Computed values

Within r2SCAN+rVV10, Sr2N (R-3m) (remark: metallic, and in good metals electrons carry most of the heat) is found to have an electronic part of the thermal conductivity (WF law, r2SCAN, 300 K) of 87 W/m-K, a Pugh's ductility index (B/G) of 2.51, a longitudinal sound velocity v_L of 3.47 km s⁻¹, a shear wave velocity of 1.77 km s⁻¹, a Debye velocity of 1.98 km s⁻¹, a θ_Debye of 192 K and a minimum lattice contribution to the thermal conductivity of 0.41 W/m-K.
SrZn (Cmcm) was studied in r2SCAN meta-GGA (remark: metallic, and in good metals electrons carry most of the heat), where its electronic contribution to the thermal conductivity at 300 K (Wiedemann–Franz law) equals 23 W/m-K, its Pugh's ductility index (B/G) equals 2.70, its longitudinal sound velocity v_L equals 3.12 km s⁻¹, its shear wave velocity equals 1.55 km s⁻¹, its Debye velocity equals 1.74 km s⁻¹, its θ_Debye equals 165 K and its minimum lattice contribution to the thermal conductivity equals 0.35 W/m-K.